Calculations on rhombohedral Pb4SSe3 in R3m with PBEsol yield a harmonic mean of the directional hole effective masses of 0.522 m0.

With LDA, we obtain for orthorhombic CsHg2InSe4 in I222 (remark: doubtful) a harmonic mean of the directional hole effective masses of 0.967 m0.

Calculations on cubic Ta3NbCo4Si4 in P-43m with PBEsol yield a harmonic mean of the directional hole effective masses of 0.633 m0, an arithmetic mean of the Voigt and Reuss shear moduli of 118.9 GPa, a Hill-averaged Young's modulus of 301.6 GPa, a highest Γ-point phonon frequency of the simulation cell of 376.4 1/cm, a formation energy referenced to the F-43m phases of NbCoSi and TaCoSi of -0.234 meV atom⁻¹ and a Poisson's ratio from the Hill-averaged bulk and shear moduli of 0.268.

With r2SCAN+rVV10, we obtain for rhombohedral CsOsF6 in R-3m (remark: doubtful) a harmonic mean of the directional hole effective masses of 8.060 m0.